Computed values

HISS gives Y6Au4AlGa in Cmmm a calculated Eg of 0.00 eV.
HSE06+D3 gives C4H8N2O4 in #12 (at 6 GPa) a calculated Eg of 4.42 eV.
DFT (PBEsol) gives Pb3ZnS3Se in #160 a calculated Eg of 0.00 eV.
HSE06 hybrid DFT predicts that Zr4Pt4CN in #12 (on the lattice of Hf4Zr4CN) has a calculated Eg of 0.00 eV.